Computed values

| Compound | Space group | System | experiment | Functional | Remark | Result |
|---|---|---|---|---|---|---|
| CdHgSTe | R3m | -1.5% biaxial strain in the (0001) plane | - | PET-OMAD-S (machine-learned potential) | without LO-TO splitting | top zone-centre optical mode 258 cm^-1 |
| ε-InSe | - | -2% biaxial strain in the (0001) plane | - | PET-OMAD-S+D3(BJ) (machine-learned potential) | - | strain energy per atom 5.749 meV/atom; average in-plane stress (tensile positive) -1.746 GPa |
| SnO2 | R32 | - | SnO2 (P42/mnm): Poisson's ratio = 0.29 (298 K); SnO2 (cassiterite, P42/mnm): longitudinal speed of sound = 6.95 km/s; SnO2 (rutile, P42/mnm): transverse speed of sound = 3.75 km/s (polycrystal), Debye temperature = 563 K | DFT (LDA) | - | C33 92.72 GPa; C44 12.34 GPa; ν (Hill average) 0.369; polycrystalline P-wave velocity 3.292 km/s; v_t (polycrystal) 1.501 km/s; Θ_D (elastic) 172.6 K |
| Mo3NbS8 | P-6m2 | - | - | rev-vdW-DF2 | - | E_form -1.07 eV per atom |
| Y3Sc2InP6 | P3m1 | - | - | DFT (LDA) | doubtful: it includes the strain energy of another functional's geometry | E_form -1.31 eV per atom |
| ZrPtS4 | P2/m | -3% uniaxial strain along [010] | - | PBE+D3(BJ) | - | a-axis lattice constant 5.685 Å; b-axis lattice constant 3.500 Å; c 5.866 Å; crystal density 5.901 g/cc; average nearest-neighbour interatomic distance 2.442 Å; shortest Pt–X distance (X in the first shell) 2.406 Å |
| NiAgIr2 | P4mm | - | - | SevenNet-0 (machine-learned potential) | - | C44 77.35 GPa; ν (Hill average) 0.353; polycrystalline P-wave velocity 4.100 km/s; v_t (polycrystal) 1.952 km/s; Θ_D (elastic) 269.4 K |
| WMo2S6 | Cm | - | - | vdW-DF2 | - | hole eff. mass (directional harmonic avg.) 0.755 m₀ |
| SbTaO4 | Cmmm | - | SbTaO4 (stibiotantalite, Pna21): density = 7.53 g/cm³ | DFT-PBEsol | - | crystal density 7.546 g/cc; average nearest-neighbour interatomic distance 2.028 Å; a-axis lattice constant 7.058 Å; b-axis lattice constant 7.200 Å; c 3.176 Å; average distance from the Ta site to its 6 nearest neighbors 2.009 Å |
| Pb2TiSnO6 | Pmm2 | - | - | DFT-PBE | - | hole eff. mass (directional harmonic avg.) 0.617 m₀ |
| NbMoS4 | R3m | - | - | GFN1-xTB (tight binding) | - | incompressibility 53 GPa |
| La2Ti2O7 | Cmc21 | - | La2Ti2O7 (monoclinic perovskite, P21): band gap = 3.8 eV | PBE+U | - | theoretical electronic band gap 3.17 eV |
| Ni3Cu3Al2 | R-3m | - | - | DFT-r2SCAN | doubtful: it includes the strain energy of another functional's geometry | E_form -0.27 eV per atom |
| ZrTe2 | P63/mmc | - | - | PBE+D3(BJ) | - | E − E_1T 122.6 meV/atom |
| Mg2Cd4S3Se3 | P3m1 | on the lattice of Mg2Zn4S3Se3 | - | DFT-HSE06 | - | theoretical electronic band gap 2.35 eV |
| InGe | I-4m2 | - | - | DFT (LDA) | - | E_form 0.19 eV per atom |
| In2Ga2AlSb5 | R3m | +1.5% biaxial strain in the (0001) plane, other dimensions held | - | DFT-PBE | - | lowest optical phonon frequency at Γ (imaginary shown as negative) 27.60 cm^-1 |
| GeSSe | - | freestanding sheet, -1.5% biaxial strain in its plane | - | LAK | doubtful | ionisation energy 6.34 eV |
| PbCdSeTe | R3m | at 2 GPa | - | DFT-r2SCAN | - | theoretical lowest direct band-gap energy E_dir 1.209 eV |
| SiGe | P3m1 | -2% uniaxial strain along [0001] | - | DFT-PBE | - | strain energy per atom 4.422 meV/atom; axial stress under uniaxial loading (tensile positive) -3.164 GPa |
| zinc-blende ZnS | F-43m | +2% uniaxial strain along [111] | unstrained ZnS (sphalerite, F-43m): band gap = 3.6 eV (at Γ) | DFT-PBE | - | theoretical lowest direct band-gap energy E_dir 2.120 eV |
| Mg3ScGaO6 | R3m | - | - | mBJ | - | m_e* 0.67 m₀ |
| BaCaRu2O6 | I-42m | on the lattice of SrCaRu2O6 | - | DFT-PBEsol | - | magnetic moment 0.32 Bohr magnetons per atom |
| Ga3AlAs4 | P-4m2 | -1% biaxial strain in the (001) plane | - | r²SCAN+D3(BJ) | without LO-TO splitting | top zone-centre optical mode 397 cm^-1 |
| Pt8GeSi7 | Pm | on the lattice of Ni8GeSi7 | - | SCAN | - | theoretical electronic band gap 0.00 eV |
| Mg2CdZnO4 | P4mm | - | - | PW91 | - | hole eff. mass (directional harmonic avg.) 0.669 m₀; arithmetic mean of the Voigt and Reuss shear moduli 69.65 GPa; VRH-averaged elastic modulus E 178.7 GPa; C11 254.4 GPa; C12 75.34 GPa |
| TiPt2S2Se4 | - | freestanding sheet, -1% uniaxial strain along a shortest lattice vector | - | DFT-r2SCAN | - | hole eff. mass (directional harmonic avg.) 0.319 m₀; strain energy per atom 0.986 meV/atom; 2D uniaxial stress σ (positive in tension) -0.801 N/m |
| AlB2 | P6/mmm | - | - | revPBE | - | mean density of states in a window of roughly ±0.2 eV centred on E_F 0.126 states/eV per atom |
| β-Ag2Te | P21/c | +3% biaxial strain in the (001) plane | - | DFT-PBE | - | strain energy per atom 8.301 meV/atom; average in-plane stress (tensile positive) 1.749 GPa |
| LaMnMg2 | P4/mmm | on the lattice of LaMnAl2 | - | DFT-PBE | - | magnetic moment 0.72 Bohr magnetons per atom |
| RuRhAl2 | Fm-3m | - | - | DFT-PBEsol | - | mean density of states in a window of roughly ±0.2 eV centred on E_F 0.288 states/eV per atom; Fermi velocity averaged over the Fermi surface 7.902 10⁵ m/s; arithmetic mean of the Voigt and Reuss shear moduli 127.4 GPa; VRH-averaged elastic modulus E 320.0 GPa; C11 390.2 GPa; C12 132.9 GPa |
| Ga6P2As3Sb | Cm | - | - | DFT-PBEsol | - | theoretical lowest direct band-gap energy E_dir 0.233 eV |